CrW₂ (Cmcm), (001) surface, 8.7 Å film by DFT (r2SCAN) → γ_surf 3.44 J m⁻²
aluminium antimonide (AlSb) (P4₂/mnm), (101) surface, 11.3 Å film by HISS+SOC (remark: doubtful: it includes the strain energy of another functional's geometry) → γ_surf 0.62 J m⁻²
CaPtGa2 (Cmcm), (010) surface, 5.0 Å film by DFT (r2SCAN) → γ_surf 0.97 J m⁻²
Al₄YMg (P-3m1), (10-10) surface, 14.3 Å film by hybrid DFT (HSE06) (remark: doubtful: it includes the strain energy of another functional's geometry) → γ_surf 1.06 J m⁻²
ZnCu₃ (P6₃/mmc), (0001) surface, 8.4 Å film by BEEF-vdW (remark: doubtful: it includes the strain energy of another functional's geometry) → γ_surf 1.14 J m⁻²
Rh3Pt (I4/mmm), (100) surface, 9.5 Å film by vdW-DF-C09 (remark: doubtful: it includes the strain energy of another functional's geometry) → γ_surf 3.02 J m⁻²
Sn₂Ir (Fm-3m), (311) surface, 9.6 Å film by hybrid DFT (HSE06) (remark: doubtful: it includes the strain energy of another functional's geometry) → γ_surf 1.30 J m⁻²
Zr2AuAg (I4/mmm), (100) surface, 8.5 Å film by EAM (force field) → γ_surf 1.32 J m⁻²
CaMg6Zn6 (P6/mmm), (10-11) surface, 8.4 Å film by hybrid DFT (HSE06) (remark: doubtful: it includes the strain energy of another functional's geometry) → γ_surf 0.83 J m⁻²
Mn2FeAs (F-43m), (110) surface, 4.0 Å film by DFT (r2SCAN) (remark: doubtful: it includes the strain energy of another functional's geometry) → γ_surf 0.89 J m⁻²
AgPt (R-3m), (0001) surface, 9.4 Å film by PET-OMat-S (machine-learned potential) → γ_surf 0.94 J m⁻²
ordered W₀.₁Mo₀.₉ (P4/mmm), (110) surface, 8.9 Å film by PET-OMat-S (machine-learned potential) → γ_surf 2.82 J m⁻²
Sn₂Ca₆O (Fm-3m), (111) surface, 5.6 Å film by PBEsol+D3(BJ) (remark: doubtful: it includes the strain energy of another functional's geometry) → γ_surf 1.08 J m⁻²
ScHfAg (Pnma), (001) surface, 18.1 Å film by rMS-RPBEl (remark: doubtful: it includes the strain energy of another functional's geometry) → γ_surf 2.03 J m⁻²
CdPb₂SeTe₂ (P3m1), (11-20) surface, 8.7 Å film by WC (remark: doubtful: it includes the strain energy of another functional's geometry) → γ_surf 0.28 J m⁻²
PbZrO₄ (I4₁md), (110) surface, 7.4 Å film by MACE-MPA-0+D3(BJ) (machine-learned potential) → γ_surf 1.07 J m⁻²
TaAsO5 (P4/n), (100) surface, 16.6 Å film by DFT (PBEsol) → γ_surf 1.15 J m⁻²
Ag₂Au₈Cr (P-1), (001) surface, 7.6 Å film by PET-OMat-S (machine-learned potential) (remark: not the ground state) → γ_surf 0.93 J m⁻²
SnPd₈ (I4/mmm), (110) surface, 17.6 Å film by TM (remark: doubtful: it includes the strain energy of another functional's geometry) → γ_surf 2.04 J m⁻²
V4Pd (Fmmm), (100) surface, 7.7 Å film by HSEsol (remark: doubtful: it includes the strain energy of another functional's geometry) → γ_surf 2.71 J m⁻²
ZrTiSi (I4/mmm), (001) surface, 14.7 Å film by DFT (LDA) (remark: doubtful: it includes the strain energy of another functional's geometry) → γ_surf 1.97 J m⁻²
ordered SnAs₀.₈P₀.₂ (I4/mmm), (100) surface, 8.0 Å film by HISS (remark: doubtful: it includes the strain energy of another functional's geometry) → γ_surf 0.43 J m⁻²
Sn₂Ru₂Mg (P4/mbm), (100) surface, 3.7 Å film by MACE-MPA-0 (machine-learned potential) → γ_surf 1.34 J m⁻²
W₂Ca₂N₅ (C2/m), (110) surface, 14.0 Å film by DFT (PBEsol) → γ_surf 1.25 J m⁻²
GaCo₃Fe₂ (P-3m1), (10-10) surface, 10.3 Å film by hybrid DFT (HSE06) (remark: doubtful: it includes the strain energy of another functional's geometry) → γ_surf 2.23 J m⁻²
SnZnIrSr (R3m), (11-20) surface, 6.6 Å film by MACE-MPA-0 (machine-learned potential) → γ_surf 0.78 J m⁻²
Ag₅Zr₃ (P4/mmm), (110) surface, 4.7 Å film by DFT (PBEsol) → γ_surf 1.36 J m⁻²
NiAs-type palladium monotelluride, (10-10) surface, 14.4 Å film by TM (remark: doubtful: it includes the strain energy of another functional's geometry) → γ_surf 0.64 J m⁻²
NbLuSr₂O₆ (P2₁/c), (010) surface, 11.6 Å film by DFT (r2SCAN) → γ_surf 1.28 J m⁻²
Fe₄LuGe₂ (P4₂/mnm), (100) surface, 10.5 Å film by DFT (r2SCAN) (remark: doubtful: it includes the strain energy of another functional's geometry) → γ_surf 1.86 J m⁻²
trirutile V₂WO₆, (001) surface, 8.6 Å film by DFT (r2SCAN) (remark: doubtful: it includes the strain energy of another functional's geometry) → γ_surf 1.35 J m⁻²
Rb5H3Cl2 (C2/m), (100) surface, 12.5 Å film by DFT (PBEsol) → γ_surf 0.27 J m⁻²